crystal & space group & case & theory & electronic density of states near the Fermi level (within about 0.2 eV) [states/eV per atom] & E(ε) − E(0) [meV/atom] & average of the two in-plane principal stresses (tension taken as positive) [GPa] \\
\hline
LiNi$_2$P$_2$ & I4/mmm, tetragonal & under biaxial strain of +1.5% in the (001) plane & r²SCAN & 0.478 & 3.559 & 3.023 \\